Computed values

[HISS] Zn3MnTe4 (space group P-42m): calculated bandgap energy = 2.63 eV
[GGA-PBEsol] CoIrMnGe (space group F-43m): mean atomic volume = 12.7 Å3/atom